Computed values

At the PBEsol level, a neutral Zn-on-Zr antisite in ScZrZn2 (space group P4/mmm) (32-atom cell, from the pure elements) shows an E_f of 0.7 eV.
According to MACE-MPA-0 (machine-learned potential), neutral antisite rhodium on the zinc sublattice in La6RhZn2 (space group P-62m) (27-atom cell, from the pure elements) has an E_f of -0.9 eV.
According to MACE-MPA-0 (machine-learned potential), a neutral Ti vacancy in Ga2Ti2O7 (space group P21/c) (44-atom cell, from the pure elements) has an E_f of 12.2 eV.
According to WC, neutral antisite rhodium on the ruthenium sublattice in Rh2RuZr3 (space group P4/mmm) (24-atom cell, from the pure elements) (remark: doubtful: it includes the strain energy of another functional's geometry) has an E_f of -0.2 eV.
According to WC, a neutral Ge-on-Ti antisite (site 3 of 3) in Ti3GeO8 (space group P2) (24-atom cell, from the pure elements) (remark: doubtful: it includes the strain energy of another functional's geometry) has an E_f of 4.5 eV.
At the r2SCAN level, a neutral Mo vacancy in MoSn2 (space group I4/mcm) (24-atom cell, Mo-rich) shows an E_f of 1.0 eV.
At the SCAN+rVV10 level, a neutral Pd vacancy (11-fold site) in PtPd5As (space group P4/mmm) (28-atom cell, from the pure elements) (remark: doubtful: it includes the strain energy of another functional's geometry) shows an E_f of 1.3 eV.
According to PBEsol, a neutral Fe-on-Ir antisite in MgFeIr2 (space group P4/mmm) (32-atom cell, from the pure elements) has an E_f of 0.6 eV.